First-principles data

[r2SCAN] half-Heusler TaPtGa: mean Bader charge (Ta) = 1.63 e, mean Bader charge (Pt) = -1.94 e, mean Bader charge (Ga) = 0.31 e